adsorbed atomic Cl on Si-terminated CoSi2(111) precovered with 6.3 × 10¹⁴ I atoms/cm², surface cell area 1.12 nm² by r2SCAN+rVV10//rev-vdW-DF2 (remark: the same calculation in rev-vdW-DF2 missed its lab check on clean surfaces; the layer has a lower arrangement that the search missed) -> adsorption energy, with more negative values meaning stronger binding -3.20 eV, coverage-induced change in adsorption energy from the clean surface (positive if weaker) 0.17 eV
gaseous SiBr(OMe)3, name: bromotrimethoxysilane by binary-encounter-Bethe (BEB) theory on G0W0 levels//ωB97X-D3(BJ) (remark: not checked against measurements) -> electron-impact TICS at 100 eV 20.3 Å², electron-impact TICS at 200 eV 16.3 Å², electron-impact TICS at 500 eV 9.71 Å², electron-impact TICS at 1000 eV 5.91 Å²
bixbyite yttrium sesquioxide, substitutional zinc impurity at the yttrium site, charge 0, spin 1/2, on the Y site with 6 O at a mean 2.28 Å, about C1 symmetry, nucleus: O with 1 Zn at 2.21 Å and 3 Y at 2.26 to 2.35 Å, 3.08 Å from the atom with the most spin, mean of 2 alike by HSE06 (remark: a lower, rearranged state exists) -> spin-up minus spin-down p occupation in the atom's PAW sphere 0.026 electrons
interstitial B at the metastable form of the coincidence interface of C54 TiSi2(001) with N-terminated wurtzite AlN(000-1), 1 solute atom/0.79 nm², supercell matching 4:9 surface cells, rotation θ = 0.1°, ε(AlN) = 2.5%, 1.9%, with a < b < c by r²SCAN (remark: not checked against measurements; an idealized interface, with no sites tried inside the AlN; the clean interface may be only metastable; may not be fully relaxed; the conductor would break within itself first; the fracture surfaces are metastable) -> energy to move a solute from an interstitial site in bulk TiSi2 to the TiSi2 fracture surface (negative if bound) -1.20 eV
SiC (space group P63mc), 6H polytype, in shear on (10-10) along [-12-10], other stresses relaxed by r²SCAN -> interatomic distance of the most elongated Si-C neighbor pair at 0% applied shear strain 1.884 Å, interatomic distance of the most elongated Si-C neighbor pair at 1.4% applied shear strain 1.889 Å, interatomic distance of the most elongated Si-C neighbor pair at 3.5% applied shear strain 1.897 Å, interatomic distance of the most elongated Si-C neighbor pair at 7% applied shear strain 1.911 Å, interatomic distance of the most elongated Si-C neighbor pair at 10.5% applied shear strain 1.924 Å, interatomic distance of the most elongated Si-C neighbor pair at 14% applied shear strain 1.939 Å
freestanding (011)-oriented antipolar Pbca Hf0.5Zr0.5O2 thin film with a thickness of 12 cation layers, indexed with a = 10.0 Å, b = 5.2 Å, c = 5.1 Å, alternating Hf/Zr layers, no adsorbates by PBEsol on r2SCAN+rVV10 geometries (remark: not checked against measurements) -> specific surface energy (mean of both faces) 1.71 J m-2, E_rel (reference: bulk monoclinic P21/c) 365.3 meV per cation, energy of the parent bulk crystal relative to the bulk monoclinic (P21/c) phase 40.9 meV per cation, absolute vacuum-level difference between the two surfaces 0.11 eV
α-cristobalite SiO2(101) with 4.9 single silanols per nm², band of the Si-O stretch of OH bonded to Si (mixed with the motion of the slab's own bonds; bend of OH bonded to Si; the higher in wavenumber of 2 such; one mode per cell) at the reacting site before the step B-O-H* + Hf(NMe2)4 → B-O-Hf(NMe2)3* + HNMe2 (earlier: BCl3 binds at O-H and loses Cl as HCl, then H2O replaces the grafted group's Cl with OH, releasing HCl (twice)), 1.6 nm² cell by r2SCAN+rVV10 (remark: such values missed their lab check in r2SCAN+rVV10) -> harmonic frequency 1007 1/cm, vibrational wavenumber in the harmonic approximation with hydrogen exchanged for deuterium 973 1/cm
Sc-doped stepped Ir(211) (one dopant atom on the Ir site 4.6 Å below the surface) by BEEF-vdW on rescaled rev-vdW-DF2 geometries (remark: the same calculation in rev-vdW-DF2 missed its lab check on pure metals) -> formation energy of substitutional Sc on the Ir site (referenced to the elemental solids) -1.93 eV